Calculated properties

Compound	Space group	Case	Method	Result
wurtzite ZnO	No. 186	pair made of a Zn vacancy and a substitutional Sn impurity at the Zn site, charge +1, spin 1/2, about C1 symmetry	DD-PBE0 on HSE06 geometries	net spin on all the O atoms 0.98 electrons; net spin on all the Sn atoms 0.00 electrons; net spin on all the Zn atoms 0.02 electrons
α-quartz SiO2	No. 154	pair made of an O vacancy and a substitutional Zr impurity at the Si site, charge -1, spin 1/2, about C1 symmetry	DD-PBE0 on HSE06 geometries	net spin on all the O atoms 0.21 electrons; net spin on all the Si atoms 0.12 electrons; net spin on all the Zr atoms 0.66 electrons